DFT results

1. copper aluminum ditelluride, two-dimensional crystal, in-plane uniaxial ε = +6%, ⊥ shortest lattice translation: PW91 electron affinity 4.2 eV